Computed values

Task: estimate the PBEsol result for Ba₂Pd (I4/mmm).
Answer: calculated VBM–CBM gap 0.0 eV

Task: estimate the rVV10 result for TaPt₂SSe₅ (P3m1) (-0.8% biaxial strain in the (0001) plane) (remark: without LO-TO splitting).
Answer: highest-frequency Γ mode without LO–TO splitting 303 cm-1